1. rhombohedral PrHBrCl [R3m, rhombohedral]: r2SCAN+rVV10 shifted to the HSE06 gap long-wavelength limit of the optical refractive index n_∞ 2.01, electronic dielectric constant 4.05, refractive index at 589 nm 2.07, Δn(λ → ∞) 0.122, birefringence at a wavelength of 589 nm 0.140, ν_d 26